DFT results

Within rev-vdW-DF2//r2SCAN+rVV10, ZrCl4 adsorbed on bare rutile-phase GeO2(110) (coverage 0.93 × 10¹⁴ cm⁻², molecular state) (remark: not checked against measurements; depends on the slab's thickness) is found to have an adsorption energy (negative if bound) of -1.91 eV.

Within HISS, a near-interface O vacancy in a-SiO2/β-Ga2O3(-201) (site 2.9 Å inside β-Ga2O3, measured from interface 1, coordinated by 4 Ga) (remark: one site in one model; the same calculation in HSE06 missed its lab check) is found to have an effective correlation energy U (charge 0) of 1.89 eV.

Within ωB97M-V/SMD//B3LYP-D4, the aqueous cleavage of the Si-Si bond of SiHF-Si on an edge of a ten-atom cage cut from silicon and capped with H, as on a (100) face (a cluster model of silicon) by acid hydrolysis with H3O⁺ (microsolvated by 3 extra waters, 1 mol/L etchant, associative route) (remark: this method missed its lab check; probably too high, as the hydronium must stay beside the bond) is found to have a Gibbs energy barrier at 25 °C (largest rise from the reactants or any minimum reached first) of 147.3 kJ/mol, a log10 of the Eyring rate per bond in s⁻¹ (25 °C, 1 mol/L of etchant) of -13.0 and a log10 of the second-order Eyring rate constant per bond in L mol⁻¹ s⁻¹ (25 °C, dilute limit) of -13.0.

Within r2SCAN+rVV10, initially bare (10-10)-oriented GaN after a surface uptake of 1.0 × 10¹⁴ HBr/cm² (A = 0.99 nm² per surface cell) is found to have a mean Bader charge before the modification (surface Ga bonded to 1 Br of the added atoms) of 1.55 e, a mean Bader charge after the modification (surface Ga bonded to 1 Br of the added atoms) of 1.63 e, a mean length of the intact back bonds to N before the modification (surface Ga bonded to 1 Br of the added atoms) of 1.867 Å and a mean length of the intact back bonds to N after the modification (surface Ga bonded to 1 Br of the added atoms) of 1.943 Å.

Within optB88-vdW//rev-vdW-DF2, the reaction Ru(C2H5)Cp(CO)2* → Ru(C2H5)(CO)2* + (Cp)* on Ru(0001) precovered with 3.1 C2H5 per nm² (1.59 nm² cell) (remark: the same calculation in rev-vdW-DF2 missed its lab check on clean surfaces' barriers; the barrier may be too high, as the path starts above the reactants' lowest state; the path may rise further; any barrier to entering the layer is left out; only an estimate, as no saddle converged) is found to have an energy of the transition state relative to the gas-phase reactant of -2.02 eV.

Within HSE06, a regular O atom near the interface of Al2O3 on As-terminated In0.5Ga0.5As(001) (1.5 Å into the amorphous Al2O3 from interface 1, the upper As-terminated (001) face of In0.5Ga0.5As against Al2O3, total charge +1, reaction: H in a bond of the channel → H on the interface's O) (remark: one path at one site in one model; an end point may not be fully relaxed; the path dips below its start; the reactants have a lower arrangement; not checked against measurements) is found to have a reaction energy (final less initial state) of -0.57 eV.

A top Hf atom (originally bonded to 6 F) carrying 1 NMe2 (the surface has 1 F fewer) on (-111) HfF4 surface (A = 1.78 nm² per surface cell) was studied in r2SCAN+rVV10, where its Bader charge of the Hf atom equals 2.75 e, its total Bader charge of the ligands equals -0.44 e, its outward displacement of the Hf atom equals 0.03 Å, its length of the Hf atom's shortest bond to the surface equals 2.09 Å and its number of the Hf atom's remaining bonds to the surface equals 4.

A pair made of substitutional Ga on the Al site and interstitial H in α-alumina (spin-polarized, total moment 0 μB at charge state -1 and 1 μB at charge state -2) was studied in HISS + one-dimensional multiphonon theory with HSE06 coupling (remark: such values missed their lab check badly, and real capture can be far faster), where its direct multiphonon capture cross-section at 300 K (electron capture at charge -1) equals 9.3e-18 cm².

Within HSE06, a vacancy of Ge next to interstitial O in zinc-blende SiGe (F-43m) (an ordered alloy, net spin 0 μB at charge 0 and 1 μB at charge -1, in a metastable form at charge -1) (remark: such energies were too low in their lab check) is found to have a vertical emission energy if radiative (electron capture at charge 0) of 0.27 eV, a vertical photoionization energy (electron release from charge -1) of 0.60 eV, a vertical emission energy if radiative (hole capture at charge -1) of 0.49 eV and a vertical photoionization energy (hole release from charge 0) of 0.82 eV.

Within r2SCAN on HSE06 geometries, substitutional Rh on the Zr site in monoclinic zirconia (charge +1, spin 1, about C1 symmetry, nucleus: O with 1 Rh at 2.14 Å and 3 Zr at 2.17 to 2.45 Å, 2.14 Å from the atom with the most spin) is found to have a quadrupole coupling eQVzz/h of ¹⁷O of -4.25 MHz and a net spin on the atom (in its Voronoi cell) of 0.033 electrons.

La on Hf's site next to Ta on Hf's site in HfO2 (Pca21) (charge +1, spin 1/2, about C1 symmetry, nucleus: Hf with 7 O at 2.00 to 2.32 Å, 2.08 Å from the atom with the most spin) was studied in r2SCAN on HSE06 geometries (remark: a lower, rearranged state exists; the electron may be partly the host's own; the isotropic part lacks core polarization), where its isotropic ¹⁷⁷Hf hyperfine coupling a equals -20.5 MHz and its axial ¹⁷⁷Hf hyperfine coupling b (A∥ = a + 2b) equals -0.93 MHz.

A pair made of a substitutional O dopant and a substitutional O dopant in diamond (carbon) (charge -1, spin 1/2, about Cs symmetry, nucleus: O with 2 C at 1.38 Å, part of the defect, 2.04 Å from the atom with the most spin) was studied in DD-PBE0 on HSE06 geometries, where its isotropic ¹⁷O hyperfine coupling a equals -150 MHz, its axial ¹⁷O hyperfine coupling b (A∥ = a + 2b) equals -16.1 MHz, its quadrupole coupling eQVzz/h of ¹⁷O equals -12.9 MHz and its net spin on the atom (in its Voronoi cell) equals 0.098 electrons.

One Br atom captured by the Rh monovacancy in orthorhombic rhodium silicide (Pnma, orthorhombic) (Br coordination: 6 Si + 1 Rh) was studied in RPBE on rescaled r2SCAN geometries (remark: not checked against measurements; the lowest interstitial has a host atom off its site, which may take a high barrier to reach; the small cell strains the interstitial, raising its energy), where its binding energy of interstitial Br to the vacancy (positive if they attract, without zero-point energy) equals 3.38 eV and its binding energy of interstitial Br to the vacancy (positive if they attract, with zero-point energy from r2SCAN) equals 3.38 eV.

Within r²SCAN, an O atom (bonded to 3 Ga; 3.41 Å from the defect) at an O vacancy (charge +2; the missing O was bonded to 3 Ga; nearest metals Ga at 1.5 Å, Ga at 2.0 Å, Ga at 2.8 Å, Ga at 3.0 Å and Ga at 3.4 Å) in amorphous Ga-Zn oxide (Ga:Zn = 5:1) (remark: not checked against measurements; a learned potential made the glass; without the cell's charged background, about 0.2 eV higher per unit of positive charge; with the core hole its sign may differ) is found to have an initial-state O 1s binding-energy shift (relative to its element's mean in the defect-free film) of -0.19 eV and an initial-state O 1s binding-energy shift (relative to the same atom without the defect) of 0.01 eV.

The band of the bend of OH bonded to Mo and Si (one mode per cell) at the reacting site after the step O-MoOCl3* + H → O-MoOCl2* + HCl (earlier: MoOCl4 binds at O-H and loses Cl as HCl) on α-cristobalite SiO2(101) with 4.9 single silanols per nm² (1.6 nm² cell) was studied in r2SCAN+rVV10 (remark: such values missed their lab check in r2SCAN+rVV10; the product may have lower forms), where its harmonic wavenumber equals 1119 cm-1.

Within rev-vdW-DF2, CCCCC adsorbed on Al/Cu-terminated η2-CuAl(001) (axes b < c < a) is found to have a net Bader charge on the adsorbate of -3.03 e, a work function change on adsorption (one adsorbate per 1.23 nm²) of 0.61 eV and a highest harmonic wavenumber of the adsorbate of 1767 cm-1.